First-principles data

With DFT (r2SCAN), we obtain for the (2 0 1) surface of Mn3Pd7 (No. 12) a surface energy γ of 1.74 J m-2.
Calculations on Na2Pb3S4 (C2/c) with hybrid DFT (HSE06) yield a calculated smallest valence-to-conduction band separation at the same k-point of 2.11 eV and a calculated E_gap with SO coupling of 1.65 eV.
With r2SCAN+rVV10, we obtain for Sr3Y4O9 (No. 146) a volume per atom of 16.0 Å3/atom.
Calculations on Rb2CoF4 (No. 139) with DFT (r2SCAN) yield a net magnetic moment μ of 0.00 μB per atom.
With DFT (r2SCAN), we obtain for Os5AlSi4 (No. 123) a theoretical density of 14.16 g/cm³, an energy above the convex hull of competing phases of 5 meV atom⁻¹, a cohesion energy of 6.69 eV atom⁻¹ and a density of states at the Fermi level of 0.27 per eV per atom.
Calculations on Sr2Bi (No. 139) with HSE06 with spin-orbit coupling yield a spin–orbit lowering of the HSE06 gap Eg of 0.00 eV and a HSE06 band gap without SOC of 0.00 eV.
Calculations on ScNi5 (No. 216) with DFT (r2SCAN) yield a modulus of elasticity in shear of 87 GPa and a modulus of elasticity of 224 GPa.
Calculations on half-Heusler ScAuSn (No. 216) (start: r²SCAN) with G0W0 from r2SCAN yield a lowest direct r2SCAN+G0W0 bandgap of 1.73 eV and an offset of the smallest direct gap above the band gap in G0W0 starting from r2SCAN of 1.43 eV.
Calculations on LaMg4Ni2 (I4/mmm) with DFT (r2SCAN) yield an E_form of 0.12 eV atom⁻¹.
With DFT (r2SCAN), we obtain for K3YSb2O6 (P-3m1) a B0 of 45 GPa.
Calculations on VFe4Co (No. 156) (double counting: fixed, bands: pbesol, kelvin: 600) with PBEsol+DMFT at 600 K with a fixed double counting yield a magnetic-ion PDOS normalized to the total DOS at the poorer DMFT gap edge (0 when the gap is absent or determined by a wide band) of 0.00 % and a mean long-time local moment on iron in dynamical mean-field theory of 1.60 μ_B.
With diffusion Monte Carlo on cohesion (with LDA's fixed nodes, against r2SCAN), we obtain for K8Sb2Se (P3m1) a diffusion Monte Carlo correction to the cohesive energy of 0.00 eV atom⁻¹.